Computed values

Task: estimate the Boltzmann equation in r²SCAN result for Al2MgSiN4 (I-42m, no. 121).
Answer: wave-like tunneling fraction of the lattice thermal conductivity at 300 K from the Boltzmann transport equation with r2SCAN 0.15 %, lattice thermal conductivity anisotropy ratio κ_max/κ_min at 300 K (BTE, r2SCAN) 1.06, κ_lat along the lowest-conductivity axis (T = 300 K, r²SCAN) 119 W/(m K), average phonon broadening relative to mode frequency at 300 K from the BTE with the r2SCAN functional 0.23 % and average lattice thermal conductivity at 300 K from the Boltzmann transport equation with r2SCAN 123.64 W/(m K)